[HISS] MgO (No. 225), H in an interstitial position (H_i), μ_tot(q = +1) = 0 μB, μ_tot(q = 0) = 1 μB (remark: one charge is never the lowest (negative U); other motions may carry the capture; one vibration describes it poorly; from an extrapolated curve; such barriers missed their lab check, and real ones can be far lower): Marcus activation energy for hole capture by the defect in charge state 0 = 0.39 eV
[DD-r2SCAN] m-HfO2, Ta-on-Hf substitution neighboring H in an interstitial position (Ta_Hf–H_i), overall spin moment 0 μB when the defect charge is +2, 1 μB when it is +1, metastable arrangement when it is +1 (remark: one charge is never the lowest (negative U); the pair isn't bound at some charges; such barriers missed their lab check, and real ones can be far lower): electron capture barrier from Marcus theory (initial charge state +2) = 0.21 eV
[r2SCAN] low quartz (SiO2), oxygen divacancy (v_O–v_O), μ_tot(q = +2) = 0 μB, μ_tot(q = +1) = 1 μB (remark: one charge is never the lowest (negative U); an unsure charge correction; other motions may carry the capture; the carrier changes its orbital on the way; such barriers missed their lab check, and real ones can be far lower): electron capture barrier from Marcus theory (initial charge state +2) = 0.78 eV
[DD-r2SCAN] wurtzite ZnO (No. 186), Pb-on-Zn substitution (Pb_Zn), μ_tot(q = +2) = 0 μB, μ_tot(q = +1) = 1 μB (remark: such barriers missed their lab check, and real ones can be far lower): electron capture barrier from Marcus theory (initial charge state +2) = 0.25 eV, classical activation energy for hole capture at charge +1, from the CC diagram = 0.07 eV, Marcus activation energy for hole capture by the defect in charge state +1 = 0.07 eV